First-principles data

Calculations on MoReS4 in Pm with PET-OMat-S+D3(BJ) (machine-learned potential) yield a lowest zone-centre optic mode frequency (negative when imaginary) of 76.37 cm^-1.
Calculations on the (100) face of Ti2Co in I4/mcm (slab thickness = 5.8 Å) with r2SCAN yield a surface energy of 2.41 J/m².
With HSE06, we obtain for Ag3PtAu4Al8 in P1 a volume per atom of 16.9 Å^3/atom.
Calculations on Au8Cu4Bi in C2/m with SG4 yield a near-Fermi-level density of states (DOS, window half-width ≈ 0.4 eV) of 0.372 states/eV per atom.
With r2SCAN, we obtain for the W_Co defect in CsCl-type cobalt monosilicide in Pm-3m (on 1 of 16 sublattice sites) a near-Fermi-level density of states (DOS, window half-width ≈ 0.4 eV) of 0.289 states/eV per atom, a spin polarization near EF of -16.75 %, a net spin magnetisation per cell of 12.66 Bohr magnetons and a largest on-site spin moment of 0.994 Bohr magnetons.
With PBEsol+SOC, we obtain for MnFeAl in P4/nmm a near-Fermi-level density of states (DOS, window half-width ≈ 0.4 eV) of 1.028 states/eV per atom, a largest on-site spin moment of 1.754 Bohr magnetons and a maximum absolute local orbital moment of 0.034 Bohr magnetons.
With r2SCAN, we obtain for the neutral v_Bi defect in KCu2BiCl6 in R-3 (cell size N_atoms = 40) a net spin magnetisation per cell of 3 Bohr magnetons and a largest on-site spin moment of 0.348 Bohr magnetons.
Calculations on the (10-10) face of Pd2Te3 in R-3 (slab thickness = 8.1 Å) with PBEsol yield an electron work function of 4.74 eV.
Calculations on the (0001) face of terbium(III) oxide (Tb2O3) in P-3m1 (slab thickness = 5.8 Å) with PBEsol+U (remark: doubtful: it includes the strain energy of another functional's geometry) yield a surface energy of 2.82 J/m².
With r2SCAN+rVV10, we obtain for the Mn_Ni defect in ZrNiInSe3 in Cmcm (on 1 of 6 sublattice sites) (remark: doubtful: the run may have ended in a false, metastable or unconverged electronic or spin state) a spin polarization near EF of -33.47 % and a net spin magnetisation per cell of 8.458 Bohr magnetons.
With r2SCAN, we obtain for silver tetrabromomercurate (Ag2HgBr4) in I-42m a lattice parameter a of 6.077 angstrom, a c-axis lattice parameter of 12.18 angstrom, a ρ_calc of 5.433 g/cc, an average nearest-neighbor distance of 2.674 angstrom and a shortest interatomic contact of 2.664 angstrom.
With HSE06, we obtain for SnTe3 in P4/mmm a near-Fermi-level density of states (DOS, window half-width ≈ 0.4 eV) of 0.403 states/eV per atom.